hexagonal O8 Ti3 Zn2(11-22) surface (P6_3mc, No. 186); r2SCAN; specific surface energy: 1.16 J m⁻²
cubic Au3 Bi4 La3(111) surface (I-43d, No. 220); r2SCAN; specific surface energy: 0.87 J m⁻²
orthorhombic Se4 Sn1 Zr1(001) surface (Imm2, No. 44); r2SCAN+rVV10; specific surface energy: 0.17 J m⁻²
VFe3Al2 (P-3m1), (01-12) surface; r2SCAN; specific surface energy: 2.15 J m⁻²